Calculated properties

Compound; System; Theory; Remark; Result
amorphous indium-zinc oxide (2:1 In:Zn); "O atom (neighbours Zn at 2.05 Å (which has 4 O), In at 2.05 Å (5 O), Zn at 2.07 Å (4 O), In at 2.28 Å (5 O); 2.5 Å from the defect) at an O vacancy (charge +2; the missing O was bonded to 1 In and 3 Zn; nearest metals Zn at 2.0 Å, Zn at 2.0 Å, Zn at 2.3 Å, In at 2.7 Å and In at 3.3 Å)"; r2SCAN ΔSCF; "not checked against measurements; a learned potential made the glass; without the cell's charged background, about 0.2 eV higher per unit of positive charge"; core-level O 1s binding-energy shift (relative to its element's mean in the defect-free film) 0.26 eV
InGaZnO₄ (amorphous, low density, 5.24 g/cm³); "O atom (of a hydroxyl; neighbours Ga at 1.86 Å (which has 4 O), Ga at 1.93 Å (4 O); H at 0.997 Å; 1.0 Å from the defect) at interstitial H (charge +1; as a hydroxyl; nearest metals Ga at 2.4 Å, Ga at 2.5 Å, Zn at 2.9 Å, Zn at 3.1 Å and Ga at 3.2 Å)"; r2SCAN ΔSCF; "a learned potential made the glass; without the cell's charged background, about 0.2 eV higher per unit of positive charge"; core-level O 1s binding-energy shift (relative to its element's mean in the defect-free film) 1.93 eV
H-terminated Si(111) (one H per top-layer Si atom); O atom (bonded to 2 Si of the surface) of reacted N2O (split into N2 (with no bond to the surface) and O (on Si)), coverage 0.87 per nm²; HSE06 ΔSCF on r2SCAN+rVV10 geometries; "not checked against measurements; other products may be lower"; core-level O 1s binding-energy shift (relative to O bonded to N in gaseous N2O) -5.96 eV
amorphous In-Ga-Zn oxide (In:Ga:Zn = 2:2:1); "O atom (of a hydroxyl; neighbours Ga at 1.93 Å (which has 4 O), Zn at 2.05 Å (4 O), In at 2.24 Å (6 O); H at 0.980 Å; 0.98 Å from the defect) at interstitial H (charge +1; as a hydroxyl; nearest metals Ga at 2.4 Å, Zn at 2.6 Å, In at 2.7 Å, Ga at 2.8 Å and In at 2.9 Å)"; LAK ΔSCF on r2SCAN geometries; "a learned potential made the glass; without the cell's charged background, about 0.2 eV higher per unit of positive charge"; core-level O 1s binding-energy shift (relative to its element's mean in the defect-free film) 2.10 eV
non-crystalline In–Ga–Zn oxide with [In]:[Ga]:[Zn] = 3:1:1; "O atom (neighbours Zn at 1.89 Å (which has 3 O), Zn at 1.97 Å (4 O), Zn at 2.04 Å (4 O), Zn at 2.12 Å (4 O); 3.14 Å from the defect) at an O vacancy (charge +2; the missing O was bonded to 1 In and 3 Zn; nearest metals Zn at 2.2 Å, Zn at 2.6 Å, In at 2.7 Å, Zn at 2.7 Å and Zn at 3.3 Å)"; HSE06 ΔSCF on r2SCAN geometries; "not checked against measurements; a learned potential made the glass; without the cell's charged background, about 0.2 eV higher per unit of positive charge"; core-level O 1s binding-energy shift (relative to its element's mean in the defect-free film) 0.78 eV
clean W(110); O atom (bonded to 3 W of the surface) of reacted CO2 (split into CO (on W) and O (on W)), coverage 0.88 per nm²; RPBE ΔSCF on r2SCAN+rVV10 geometries; "not checked against measurements; other products may be lower"; core-level O 1s binding-energy shift (relative to O bonded to C in gaseous CO2, after adding the adsorbate-free surface's work function) -5.93 eV
SiO2 on Si(001) (model 3); "O atom (bonded to 2 Si at 1.56 to 1.75 Å with an angle of 136°; 2.3 Å from the defect's centre; 3.1 Å into the amorphous SiO2 from the interface) at interstitial H (charge -1; 4.5 Å into the amorphous SiO2 from the interface) in a stack"; r2SCAN ΔSCF on HSE06 geometries; "atoms' shifts narrowly missed their lab check; one small model of the interface"; core-level O 1s binding-energy shift (relative to the mean line inside the amorphous SiO2 without the defect) -2.68 eV
baddeleyite-type HfO₂; O-Ti pair (Oᵢ–Ti_Hf), charge -2, on the O site with 3 Hf at 2.04 to 2.14 Å, atom: O with 3 Hf at 2.06 to 2.22 Å and 5 O at 2.36 to 2.60 Å, part of the defect; PBEsol ΔSCF on r2SCAN geometries; such values missed their lab check; core-level O 1s binding-energy shift (relative to the mean over O's sites in the perfect crystal) -1.33 eV
amorphous indium-gallium oxide (3:1 In:Ga); "O atom (of a hydroxyl; neighbours Ga at 1.91 Å (which has 4 O), In at 2.22 Å (6 O), In at 2.27 Å (6 O); H at 0.994 Å; 0.99 Å from the defect) at interstitial H (charge +1; as a hydroxyl; nearest metals Ga at 2.3 Å, In at 2.6 Å, In at 2.8 Å, In at 3.0 Å and In at 3.0 Å)"; r2SCAN ΔSCF; "a learned potential made the glass; without the cell's charged background, about 0.2 eV higher per unit of positive charge"; core-level O 1s binding-energy shift (relative to its element's mean in the defect-free film) 1.39 eV
amorphous gallium-zinc oxide (5:1 Ga:Zn); "O atom (neighbours Ga at 1.85 Å (which has 4 O), Ga at 1.88 Å (3 O), Zn at 2.18 Å (5 O); 2.71 Å from the defect) at an O vacancy (charge 0; the missing O was bonded to 3 Ga; nearest metals Ga at 1.5 Å, Ga at 1.9 Å, Ga at 2.5 Å, Ga at 3.1 Å and Ga at 3.5 Å)"; LAK ΔSCF on r2SCAN geometries; "not checked against measurements; a learned potential made the glass"; core-level O 1s binding-energy shift (relative to its element's mean in the defect-free film) -0.40 eV
amorphous SiO₂ with 4.1 OH groups/nm²; "O atom (in C3H6O; bonded to C, and to Si of the surface; accepting an H bond from O) of reacted acetone (inserted into a surface Si-O bond), coverage 0.69 per nm²"; HSE06 ΔSCF on r2SCAN+rVV10 geometries; "not checked against measurements; one small patch, and a learned potential made the glass; the surface is metastable, as it has a lower form; other products may be lower"; core-level O 1s binding-energy shift (relative to O bonded to C in gaseous acetone) 0.62 eV
non-crystalline In–Ga–Zn oxide with [In]:[Ga]:[Zn] = 3:1:2; "O atom (neighbours Zn at 1.83 Å (which has 3 O), In at 2.09 Å (5 O), In at 2.11 Å (6 O); 2.98 Å from the defect) at an O vacancy (charge +2; the missing O was bonded to 2 In and 2 Zn; nearest metals Zn at 1.9 Å, In at 2.2 Å, In at 2.3 Å, Zn at 2.5 Å and In at 3.6 Å)"; HSE06 ΔSCF on r2SCAN geometries; "not checked against measurements; a learned potential made the glass; without the cell's charged background, about 0.2 eV higher per unit of positive charge"; core-level O 1s binding-energy shift (relative to its element's mean in the defect-free film) 0.15 eV